First-principles data

## underdense amorphous InGaZnO4 of density 5.53 g/cm³, O atom (bonded to 1 In, 1 Ga and 1 Zn; 2.99 Å from the defect) at interstitial H (charge +1; as a hydroxyl; nearest metals In at 2.6 Å, Zn at 2.7 Å, In at 2.8 Å, Ga at 3.0 Å and In at 3.1 Å)
HSE06 on r²SCAN geometries results
remark: such values missed their lab check; a learned potential made the glass
quadrupole coupling C_Q of ¹⁷O: 5.39 MHz